Computed values

compound, space group, theory, remark, result
Cr2FeC, "Pnma, no. 62", r2SCAN, "metallic, and in good metals electrons carry most of the heat", K/G 1.44; longitudinal speed of sound 6.44 km s⁻¹; S-wave velocity V_S 3.86 km s⁻¹; Debye-averaged speed of sound 4.27 km s⁻¹; Θ_D 589 K; lower limit of lattice thermal conductivity 1.7 W/(m K)
SrZnGe, "P-6m2, no. 187", r2SCAN, -, 3d orbital population per Zn atom (occupied states) 10; centroid of the occupied Zn 3d PDOS (E_F = 0) -7.41 eV; 4s orbital population per Ge atom (occupied states) 1.7; centroid of the occupied Ge 4s PDOS (E_F = 0) -8.29 eV; 4p orbital population per Ge atom (occupied states) 4.2; centroid of the occupied Ge 4p PDOS (E_F = 0) -1.96 eV